Computed values

Crystal; Symmetry; Case; Functional; Remark; Result
intermetallic MgYAu4Zn2; -; (11-20) film, slab thickness of about 9 Å; HISS; -; density of electronic states g(E) within roughly 0.2 eV on either side of the Fermi level 0.398 states/eV per atom
lithium lutetium bromide Li3LuBr6; #5; neutral vacant Li site (Va_Li) (site 3 of 3), 30-atom host supercell, chemical potentials taken from the elemental phases; PET-OMat-S+D3(BJ) (machine-learned potential); -; E_f 3.09 eV
francium silver fluoride FrAgF5; #12; -; r2SCAN+rVV10+SOC; doubtful: it includes the strain energy of another functional's geometry; formation enthalpy -1.71 eV atom⁻¹
calcium bismuth oxide CaBiO3; #146; -; PBEsol+D3(BJ); doubtful: it includes the strain energy of another functional's geometry; formation enthalpy -2.01 eV atom⁻¹
V2Ru; P-3m1; (10-10) surface, 10.7 Å film; PET-OMat-S (machine-learned potential); -; specific surface energy 2.67 J/m^2
Ag9Cu; P4/mmm; (110) surface, 6.1 Å film; DFT (PBEsol); -; density of electronic states g(E) within roughly 0.2 eV on either side of the Fermi level 0.279 states/eV per atom
Nb2CN; Cmc21; S substituting for N, 1 in 8; DFT (PBEsol); -; ΔE_sub 0.87 eV
Zn2HgMg3Cd2S8; #5; -; DFT (PBEsol); -; "hole effective mass (harmonic mean over directions) 0.413 m_e; formation energy referenced to the C2 phases of CdHg2ZnS4 and CdMg2ZnS4 -0.313 meV per atom"
Eu2CN2Cl2 (010); #12; 10.3-Å-thick slab; DFT (PBEsol); -; specific surface energy 0.47 J/m^2
MnPt6Zn5; Cmmm; (010) surface, 6.0 Å film; hybrid DFT (HSE06); not the ground state; net spin moment 0.40 μ_B/atom
intermetallic Pt5Pd3; #123; -; DFT (r2SCAN); -; "cell length a 2.776 Å; length of lattice vector c 15.68 Å; ρ_calc 17.79 g/cc; average nearest-neighbor distance 2.770 Å; smallest interatomic separation 2.770 Å"
intermetallic Ti5Cu3Al2; #156; neutral antisite Al on the Ti sublattice (Al_Ti) (site 2 of 5), 40-atom host supercell, chemical potentials taken from the elemental phases; hybrid DFT (HSE06); doubtful: it includes the strain energy of another functional's geometry; E_f -1.24 eV